Simulation summary

crystal; system; method; remark; perpendicular height above the outermost heavy atom of the adsorbate-free substrate [Å]
clean GaAs(110) surface; "F atom (in F3S, which has no bond to the surface; bonded to S; F-S 1.57 Å; one of 2 alike) of reacted SF6 (split into F3S (with no bond to the surface) and 3 × F (on Ga)), adsorbate coverage of 0.74 per nm²"; r²SCAN+rVV10; other products may be lower; 1.8
pristine monoclinic HfO2(001); "C atom (in C5HF6O2; bonded to 3 F and C; C-F 1.34 to 1.35 Å, C-C 1.51 Å) of reacted hexafluoroacetylacetone (enol) (split into C5HF6O2 (on Hf and O) and H (on O)), adsorbate coverage of 0.95 per nm²"; r²SCAN+rVV10; "the surface is metastable, as it has a lower form; other products may be lower"; 3.3
bare TiSi2 (001) substrate (C54 phase); "W atom (in Cl3W; bonded to 3 Cl, and to 2 Si and 2 Ti of the surface) of reacted WCl6 (split into Cl3W (on Si and Ti) and 3 × Cl (on Ti)), adsorbate coverage of 0.64 per nm²"; r²SCAN+rVV10; "the thin slab distorts; the surface is metastable, as it has a lower form; other products may be lower"; 1.9